BaMg2MnSe4 (space group Cmcm)
functional: DFT (r2SCAN)
largest local magnetic moment (spin contribution): 4.273 Bohr magnetons

MgCdHg6S8 (space group P-42m)
functional: N12-SX
theoretical widest band gap in the vicinity of the Fermi level: 1.106 eV
theoretical HOMO-LUMO energy gap ΔEHL: 1.106 eV

Ti3Fe8Al (space group R3m), neutral missing Ti atom (next to 12 Fe and 4 Ti), simulation box of 36 atoms
functional: DFT (r2SCAN)
remark: doubtful: the average over energy may be far from the value at the Fermi level itself, and can even change the other way
electronic density of states near the Fermi level (within about 0.4 eV): 0.591 states/eV per atom

Ti2RuAu (space group P4/mmm), Hf replacing Ti, 1 out of 16
functional: DFT (r2SCAN)
ΔE_sub: -0.11 eV